Computed values

| Formula | System | Method | Remark | ²⁷Al quadrupolar coupling constant [MHz] | net spin within the atom's Voronoi cell [electrons] |
|---|---|---|---|---|---|
| corundum (aluminum(III) oxide) | defect pair of substitutional carbon on the aluminum site and interstitial hydrogen (C$_{\mathrm{Al}}$–H$_{\mathrm{i}}$), charge -1, spin 1/2, about C1 symmetry, nucleus: Al with 6 O at 1.83 to 2.02 Å, 2.94 Å from the atom with the most spin | DD-PBE0 on HSE06 geometries | this charge is never the stable one | 8.26 | 0.002 |